Ba5In5O12 (P-1) by r²SCAN → occupation n_5p per Ba atom 5.9, centre of gravity of the occupied Ba 5p states with respect to the Fermi energy -13.01 eV, occupation n_5s per In atom 0.7, centre of gravity of the occupied In 5s states with respect to the Fermi energy -6.81 eV, occupation n_5p per In atom 0.8, centre of gravity of the occupied In 5p states with respect to the Fermi energy -4.77 eV
La2Pd15Ag2 (R-3m) by r²SCAN → interband imaginary permittivity ε″ at 0.5 eV 80, interband imaginary permittivity ε″ at 0.75 eV 53, interband imaginary permittivity ε″ at 1 eV 40, interband imaginary permittivity ε″ at 1.25 eV 29, interband imaginary permittivity ε″ at 1.5 eV 23, interband imaginary permittivity ε″ at 2 eV 18